{"formula": "monoclinic HfO2", "sg": "P21/c", "case": "P on O's site, charge -1, at a 3-fold site of O, C1 symmetry", "xc": "r²SCAN", "average distance between the defect P atom and 2 neighboring Hf atoms [Å]": 2.376, "total spin magnetic moment [μ_B]": 0}